Computed values

crystal  symmetry  case  functional  volume per atom [Å³ per atom]
CrTi$_2$HfN$_4$  R3m, rhombohedral  at 2 GPa  DFT (PBEsol)  9.5
C$_2$H$_4$As$_4$  Cc, monoclinic  -  rVV10  16.0